Simulation summary

In2GaPSb2 (100) (space group I-4m2), 6.6 Å thick film; HISS; conduction band minimum below the vacuum level: 4.41 eV
Sr2AuSb (110) (space group Fm-3m), 11.0 Å thick film; HSE06 hybrid DFT; conduction band minimum below the vacuum level: 2.64 eV
Hf2PtSe3Te3 (space group Cm), sheet, 2 layers; vdW-DF2 (remark: doubtful: the cells may differ in a second way, such as a distortion that only some of them made, so their differences needn't come from the stated change); conduction band minimum below the vacuum level: 4.67 eV
ordered Cd0.4Zn0.6S0.4Te0.6 (11-20) (space group R3m), 4.2 Å thick film; DFT (PBEsol); conduction band minimum below the vacuum level: 3.36 eV